{"formula": "Nb₄CN₃", "sg": "P3̄m1", "xc": "DFT-PBE", "near-Fermi-level density of states (DOS, window half-width ≈ 0.2 eV) [states/eV per atom]": 0.362}
{"formula": "Sr₂NbTiO₆", "sg": "P4/mmm", "xc": "DFT (LDA)", "near-Fermi-level density of states (DOS, window half-width ≈ 0.2 eV) [states/eV per atom]": 0.199}
{"formula": "In₂O₃", "sg": "C2/m", "case": "+1% biaxial strain in the (100) plane", "xc": "DFT-PBEsol", "average electron effective mass [m0]": 0.15, "measured": "unstrained In2O3 (cubic, Ia-3): electron mass = 0.3 m_e"}
{"formula": "BP", "sg": "F4̄3m", "case": "on the lattice of BAs", "xc": "DFT (r2SCAN)", "total (electronic + ionic) dielectric constant": 9, "measured": "unstrained BP (cubic, F-43m): static permittivity = 11 (298 K)"}
{"formula": "Pt₃Cd₃Al₂", "sg": "Pmm2", "xc": "MACE-MPA-0 (machine-learned potential)", "lowest Γ-point phonon frequency excluding acoustic modes (imaginary reported as negative) [cm-1]": 44.97}
{"formula": "vacancy-ordered double perovskite Rb₂TiCl₆", "sg": "Fm3̄m", "xc": "SevenNet-0 (machine-learned potential)", "formation energy [eV per atom]": -1.9, "measured": "formation enthalpy = -1767 kJ/mol"}
{"formula": "CaLaSn₂O₆", "sg": "R32", "xc": "DFT-PBE", "atomic volume [Å³/atom]": 14}
{"formula": "Sr₃HfZrO₇", "sg": "I4mm", "xc": "DFT-PBEsol", "computed band-gap energy [eV]": 3.3}
{"formula": "GaAlO3", "sg": "R-3", "xc": "BLYP", "remark": "doubtful: it includes the strain energy of another functional's geometry", "E − E(R3c ordering) [meV/atom]": 17.04}
{"formula": "WMo₂S₆", "case": "ultrathin sheet", "xc": "DFT-PBE", "a-axis lattice constant [Å]": 5.516, "mean nearest-neighbour distance [Å]": 2.414, "thickness d from the bottommost to the topmost atom [Å]": 3.131, "shortest center-to-vertex distance in the S coordination polyhedron [Å]": 2.414, "d_max from S to its first coordination shell [Å]": 2.415}
{"formula": "VO₂", "sg": "I4/mmm", "case": "+0.5% biaxial strain in the (100) plane", "xc": "DFT (r2SCAN)", "net magnetic moment μ [μB/atom]": 0.3}
{"formula": "rock salt HfC", "sg": "Fm3̄m", "xc": "DFT-PBEsol", "atomic volume [Å³/atom]": 12}